Simulation summary

Formula & System & Functional & Remark & Result \\
\hline
uncoated wurtzite-phase ZnO (10-10) & ordered monolayer of the thiol C11H25NS (R-SH → RS* + H*, R = 11-aminoundecyl, H* on a surface anion), 2-molecule cell, 3.98 molecules/nm² & rev-vdW-DF2 & this kind of calculation missed its lab check; such changes were mostly too negative & vacuum level shift ΔE$_{vac}$ on coating, excluding band bending -0.30 eV \\
clean rutile TiO$_2$(110) slab & ordered monolayer of the phosphonic acid C18H39O3P (R-PO(OH)2 → RPO3H* + H*, R = octadecyl, H* on a surface anion), 1-molecule cell, 2.61 molecules/nm² & BEEF-vdW on rev-vdW-DF2 geometries & this kind of calculation missed its lab check; sensitive to the slab's thickness; such changes were mostly too negative & vacuum level shift ΔE$_{vac}$ on coating, excluding band bending -1.11 eV \\
clean Cu(100) single-crystal surface & ordered monolayer of the sulfonic acid C12H26O3S (R-SO3H → RSO3* + ½ H2, R = dodecyl), 2-molecule cell, 5.26 molecules/nm² & r2SCAN+rVV10 on rev-vdW-DF2 geometries & this kind of calculation missed its lab check; such changes were mostly too negative & coating-induced work function change -0.59 eV \\
clean Ni(111) single-crystal surface & ordered monolayer of the phosphonic acid C6H7O3P (R-PO(OH)2 → RPO3* + H2, R = phenyl), 2-molecule cell, 3.85 molecules/nm² & optB88-vdW on rev-vdW-DF2 geometries & this kind of calculation missed its lab check; such changes were mostly too negative; noisy by about 0.05 eV & coating-induced work function change -1.24 eV \\
bare Al(111) & ordered monolayer of the phosphonic acid C12H24F3O3P (R-PO(OH)2 → RPO3H* + ½ H2, R = 12,12,12-trifluorododecyl), 3.63 molecules per nm², 1 per cell & r2SCAN+rVV10 on rev-vdW-DF2 geometries & this kind of calculation missed its lab check; such changes were mostly too negative; a thicker slab binds a little more weakly & coating-induced work function change -0.95 eV \\
unmodified ZrO$_2$(001) in the monoclinic phase & ordered monolayer of the amine C10H6F17N (R-NH2 → RNH2*, R = 1H,1H,2H,2H-perfluorodecyl), 1-molecule cell, 3.73 molecules/nm² & rev-vdW-DF2 & this kind of calculation missed its lab check; such changes were mostly too negative; the surface may rebuild to a lower form & vacuum level shift ΔE$_{vac}$ on coating, excluding band bending -1.41 eV \\
pristine MgO(100) & ordered monolayer of the sulfonic acid C18H38O3S (R-SO3H → RSO3* + H*, R = octadecyl, H* on a surface anion), 2-molecule cell, 3.25 molecules/nm² & rev-vdW-DF2 & this kind of calculation missed its lab check; such changes were mostly too negative & vacuum level shift ΔE$_{vac}$ on coating, excluding band bending 1.00 eV \\
clean Co(0001) single-crystal surface & ordered monolayer of the phosphonic acid C12H24F3O3P (R-PO(OH)2 → RPO3H* + ½ H2, R = 12,12,12-trifluorododecyl), 1-molecule cell, 3.17 molecules/nm² & r2SCAN+rVV10 on rev-vdW-DF2 geometries & this kind of calculation missed its lab check; such changes were mostly too negative & coating-induced work function change -0.32 eV \\
Si(110) with every atop Si site capped by one H atom & ordered monolayer of the alkyne C10H18 (Si-H* + R-C≡CH → Si-CH=CHR*, R = octyl), 2-molecule cell, 4.79 molecules/nm² & r2SCAN+rVV10 on rev-vdW-DF2 geometries & this kind of calculation missed its lab check; such changes were mostly too negative & vacuum level shift ΔE$_{vac}$ on coating, excluding band bending -1.13 eV \\
clean Ru(0001) single-crystal surface & ordered monolayer of the thiol C6HF5S (R-SH → RS* + ½ H2, R = pentafluorophenyl), 2-molecule cell, 3.97 molecules/nm² & rev-vdW-DF2 & this kind of calculation missed its lab check; such changes were mostly too negative & coating-induced work function change -0.16 eV \\
bare tetragonal SrTiO3(001), TiO2-ended & ordered monolayer of the phosphonic acid C6H7O3P (R-PO(OH)2 → RPO3H* + H*, R = phenyl, H* on a surface anion), 2-molecule cell, 2.2 molecules/nm² & BEEF-vdW on rev-vdW-DF2 geometries & this kind of calculation missed its lab check; such changes were mostly too negative & vacuum level shift ΔE$_{vac}$ on coating, excluding band bending -0.76 eV \\
clean h-La$_2$O$_3$(0001) surface & ordered monolayer of C6H6O (R-OH → RO* + H*, R = phenyl, H* on a surface anion), 2-molecule cell, 3.74 molecules/nm² & rev-vdW-DF2 & this kind of calculation missed its lab check; such changes were mostly too negative; includes a rearrangement of the surface & vacuum level shift ΔE$_{vac}$ on coating, excluding band bending -0.73 eV \\